We ran r2SCAN+rVV10 on the band of the Si-Si stretch of SiH3 bonded to Si (mixed with the motion of the slab's own bonds; one mode per cell) at the reacting site after the step Si2H6(g) → SiH3* + SiH3* (at neighbouring atoms of two dimers in one row (bare Si and bare Ge)) on otherwise H-covered Si(001)-2×1 (2.4 nm² cell) (remark: the product may have lower forms; less sure, as it couples to atoms that were held) and found that its fraction of the band's vibrational character from the assigned motion is 73 %. We ran r2SCAN+rVV10 on the band of the antisymmetric Hf-O stretch of O bonded to C and Hf (one mode per cell) at the reacting site after the step O-H* + Hf(OMe)4 → O-Hf(OMe)3* + MeOH on α-cristobalite SiO2(101) with 4.9 single silanols per nm² (1.6 nm² cell) (remark: the product may have lower forms; less sure, as it couples to atoms that were held) and found that its fraction of the band's vibrational character from the assigned motion is 77 %. We ran r2SCAN+rVV10 on the band of the wag of NH2 bonded to N (mixed with the N-N stretch of NH2 bonded to N; one mode per cell) at the reacting site after the step N-MoF5* + N2H4 → N-MoF4(NHNH2)* + HF (earlier: MoF6 binds at N-H and loses F as HF; one surface proton had also moved) on β-Si3N4(0001) surface terminated with 6.0 NH2 and 6.0 NH per nm² (1.5 nm² cell) (remark: the product may have lower forms) and found that its fraction of the band's vibrational character from the assigned motion is 50 %. When the band of the bend of OH bonded to Hf (one mode per cell) at the reacting site before the step O-H* + ZnEt2 → O-ZnEt* + C2H6 on hydroxylated m-HfO2(-111) surface (OH coverage: 2.3 nm⁻² terminal, 2.3 nm⁻² bridging) (1.3 nm² cell) is calculated with r2SCAN+rVV10, the fraction of the band's vibrational character from the assigned motion is 77 %.